First-principles data

formula & symmetry & system & functional & formation energy [eV/atom] & expt. \\
\hline
Ag3AsSe4 & I-42m & - & r2SCAN & -0.10 & - \\
GaAs (gallium monoarsenide) & No. 136 & - & HSE06 & -0.37 & GaAs (F-43m): formation enthalpy -71 kJ/mol, or -0.368 eV/atom (298 K) \\
LiAlTa$_{2}$Nb$_{2}$O$_{12}$ & No. 35 & - & r2SCAN & -2.98 & - \\
yttrium aluminum carbide (YAl$_{3}$C$_{3}$) & No. 194 & - & r2SCAN+rVV10 & -0.45 & - \\
silver gallium selenide (AgGa$_{5}$Se$_{8}$) & No. 1 & - & r2SCAN+rVV10 & -0.64 & - \\
Rb(HNO$_{3}$)$_{6}$(NO$_{3}$) & No. 146 & no spin & r2SCAN+rVV10 & -0.57 & - \\
HfZr$_{2}$GeO$_{8}$ & No. 121 & - & r2SCAN & -3.28 & - \\
HfTe5 & Cmcm & - & r2SCAN+D4 & -0.51 & - \\
intermetallic CuAu$_{2}$Hg$_{2}$ & No. 139 & - & r2SCAN & 0.04 & - \\
Ti6C2O & P42/mnm & - & r2SCAN & -1.18 & - \\
Ni$_{6}$OF$_{10}$ & No. 2 & - & r2SCAN+U & -2.13 & - \\
Co$_{4}$Sc$_{3}$Cr$_{2}$V$_{3}$O$_{16}$ & No. 3 & - & r2SCAN & -2.51 & - \\
La$_{31}$InO$_{32}$Se$_{8}$S$_{16}$ & No. 35 & - & r2SCAN & -3.08 & - \\
magnesium aluminum tin nitride (MgAl$_{2}$SnN$_{4}$) & No. 7 & - & r2SCAN & -1.06 & - \\
Cu3S2 & R-3m & - & PBEsol & -0.18 & - \\
Pd$_{6}$InBBi & No. 216 & - & PBEsol & -0.37 & - \\
Cu2MgSnSe4 & I-4 & - & r2SCAN & -0.62 & - \\
intermetallic Ca$_{5}$LaCu$_{16}$Al$_{7}$ & No. 8 & - & r2SCAN & -0.23 & - \\
Cs$_{8}$BiTa$_{7}$Si$_{8}$S$_{40}$ & No. 1 & - & HSEsol & -1.05 & - \\
β-silver aluminium oxide & - & - & r2SCAN+rVV10 & -2.12 & - \\
Ca$_{5}$MgWO$_{6}$F$_{6}$ & No. 1 & - & r2SCAN & -3.52 & - \\
GdZr6MoO16 & I422 & - & r2SCAN & -3.47 & - \\
intermetallic PtZn & No. 216 & - & r2SCAN+rVV10 & 0.43 & - \\
Ca$_{27}$PdC$_{27}$Se$_{8}$ & No. 187 & - & B3LYP & -0.73 & - \\